crystal, case, functional, remark, result
low-cristobalite SiO2 (101) facet terminated by single silanols at 4.9/nm², "O atom (in C6H18N3O3Zr; bonded to O and C; accepting an H bond from O) of the adsorbed product of the step O-Zr(NMe2)3* + O3 → O-Zr(NMe2)2(NMeCH2-OOOH)* (earlier: Zr(NMe2)4 binds at O-H and loses NMe2 as HNMe2), surface concentration Γ = 0.61 nm⁻²", r2SCAN ΔSCF on r2SCAN+rVV10 geometries, "its lab check passed, but had no case like this; the product may have lower forms; less sure, as electrons probably drifted into a level that the hole pulls down", binding energy Eb of the oxygen 1s level with respect to the vacuum level of the surface without adsorbates (calibrated to one measured line) 538.80 eV; O 1s binding energy shift relative to the substrate peak 0.83 eV; ΔBE_final(O 1s) vs. substrate peak -1.00 eV
amorphous HfO2 bearing 6.7 OH groups per square nanometer, "surface O atom (bonded to H and 2 Hf, and to Hf of the adsorbate; 1.1 Å below the adsorbate-free surface's top heavy atom) beside the adsorbed product of the step O-Hf(NEtMe)3* + H2O → O-Hf(NEtMe)2(OH)* + HNEtMe (earlier: Hf(NEtMe)4 binds at O-H and loses NEtMe as HNEtMe), surface concentration Γ = 0.84 nm⁻²", r2SCAN ΔSCF on r2SCAN+rVV10 geometries, "its lab check passed, but had no case like this; one small patch, and a learned potential made the glass; the product may have lower forms", binding energy Eb of the oxygen 1s level with respect to the vacuum level of the surface without adsorbates (calibrated to one measured line) 536.73 eV; O 1s binding energy shift relative to the substrate peak 2.38 eV; O 1s initial-state shift vs. the substrate line 1.44 eV; ΔBE_final(O 1s) vs. substrate peak 0.94 eV
"hydroxylated α-Al2O3(0001), with 15.3 bridging OH per nm²", "surface O atom (bonded to H and 2 Al, and to Cr of the adsorbate; donating 2 H bonds to O; 0.2 Å above the adsorbate-free surface's top heavy atom) beside the adsorbed product of the step Cr(CO)6 → Cr(CO)5* + CO, coverage 0.73 per nm²", r2SCAN ΔSCF on r2SCAN+rVV10 geometries, "its lab check passed, but had no case like this; the product may have lower forms", binding energy Eb of the oxygen 1s level with respect to the vacuum level of the surface without adsorbates (calibrated to one measured line) 535.77 eV; O 1s binding energy shift relative to the substrate peak 1.53 eV; O 1s initial-state shift vs. the substrate line 1.33 eV; ΔBE_final(O 1s) vs. substrate peak 0.20 eV
m-HfO2(010) between W(110) electrodes, O atom (bonded to 4 Hf at 2.12 to 2.29 Å; 4.0 Å from the defect's centre; 4.1 Å into the monoclinic HfO2(010) from the electrode's outer plane) at N on O's site (1.5 Å outside the electrode's outer plane) in a stack, LAK ΔSCF on r2SCAN geometries, atoms' shifts narrowly missed their lab check; one small model of the interface; atoms move off their sites; the oxide's binding energies are probably too high, "O 1s BE (vs. EF, calibrated to one measured line) 531.34 eV"
unterminated 4H-SiC(11-20) surface, "O atom (bonded to C, and to Si of the surface) of intact adsorbed acetylacetone (enol), surface concentration Γ = 0.93 nm⁻²", HSE06 ΔSCF on r2SCAN+rVV10 geometries, "at best metastable, as a reacted form is lower", binding energy Eb of the oxygen 1s level with respect to the vacuum level of the surface without adsorbates (calibrated to one measured line) 536.43 eV
"Ir(111), with a quarter layer of O in fcc hollows (2×2)", "surface O atom (bonded to 3 Ir, and to Al of the adsorbate; 0.1 Å above the adsorbate-free surface's top heavy atom) beside intact adsorbed AlMeCl2, coverage 0.98 per nm²", r2SCAN ΔSCF on r2SCAN+rVV10 geometries, "its lab check passed, but had no case like this; at best metastable, as a reacted form is lower", O 1s core-level binding energy relative to EF (calibrated against one experimental peak) 530.48 eV
clean (111) surface of copper, "O atom (in CO; bonded to C) of the adsorbed product of the step CoCp(CO)2 → Co(C5H5)(CO)* + CO*, surface concentration Γ = 1.14 nm⁻²", RPBE ΔSCF on r2SCAN+rVV10 geometries, "its lab check passed, but had no case like this; not fully relaxed in its magnetic state; the product may have lower forms", O 1s core-level binding energy relative to EF (calibrated against one experimental peak) 531.38 eV
hydroxylated m-ZrO2(-111) at a bridging OH coverage of 4.5 nm⁻², "surface O atom (bonded to 3 Zr, and to Zr of the adsorbate; 0.8 Å below the adsorbate-free surface's top heavy atom) beside the adsorbed product of the step O-Zr(C5H5)(NMe2)2* + O3 → O-Zr(C5H5)(NMe2)(NMeCH2-OOOH)* (earlier: ZrCp(NMe2)3 binds at O-H and loses NMe2 as HNMe2), surface concentration Γ = 0.75 nm⁻²", r2SCAN ΔSCF on r2SCAN+rVV10 geometries, "its lab check passed, but had no case like this; the product may have lower forms", binding energy Eb of the oxygen 1s level with respect to the vacuum level of the surface without adsorbates (calibrated to one measured line) 534.59 eV; O 1s binding energy shift relative to the substrate peak -0.07 eV; O 1s initial-state shift vs. the substrate line 0.02 eV; ΔBE_final(O 1s) vs. substrate peak -0.09 eV